DFT results

Q: What does GGA-PBEsol give for Bi₂Zn₂RbCs [P4mm, No. 99] (remark: without LO-TO splitting)?
A: The top zone-centre optical mode is 150 cm-1.

Task: estimate the HSE result for SnPb₂F₈ [C2/m, No. 12] (remark: without LO-TO splitting).
Answer: top zone-centre optical mode 582 cm-1

Q: What does rVV10 give for Hf3S4Te2 [P3m1] (remark: without LO-TO splitting)?
A: The top zone-centre optical mode is 302 cm-1.

Q: What does HSE give for ZnCu₄Mg [F-43m, No. 216] (remark: without LO-TO splitting)?
A: The top zone-centre optical mode is 316 cm-1.

Q: What does HSE give for NaAlI4 [I-4] (remark: without LO-TO splitting)?
A: The top zone-centre optical mode is 339 cm-1.

Q: What does r²SCAN give for Ga₂In₂N₃As [P3m1, No. 156] (remark: without LO-TO splitting)?
A: The top zone-centre optical mode is 630 cm-1.

Q: What does PET-OMAD-S (machine-learned potential) give for MgWRh2 [P4/mmm] (+1.5% biaxial strain in the (100) plane) (remark: without LO-TO splitting)?
A: The top zone-centre optical mode is 277 cm-1.

Q: What does rVV10 give for Bi₂BaO₄ [C2/m, No. 12] (-1.2% equibiaxial strain in (100)) (remark: without LO-TO splitting)?
A: The top zone-centre optical mode is 610 cm-1.

Q: What does SevenNet-l3i5 (machine-learned potential) give for Zn3CdSSe3 [R3m] (remark: without LO-TO splitting)?
A: The top zone-centre optical mode is 211 cm-1.

Q: What does SevenNet-0+D3(BJ) (machine-learned potential) give for Fe₂RuOsP₈ [C2/m, No. 12] (+1% axial strain in the [001] direction) (remark: without LO-TO splitting)?
A: The top zone-centre optical mode is 425 cm-1.

Task: estimate the PET-OMAD-S (machine-learned potential) result for AgCuZr [I4mm, No. 107] (remark: without LO-TO splitting).
Answer: top zone-centre optical mode 215 cm-1

Q: What does GGA-PBEsol give for Ca₃SrO₄ [Pm-3m, No. 221] (+2% equibiaxial strain in (001)) (remark: without LO-TO splitting)?
A: The top zone-centre optical mode is 414 cm-1.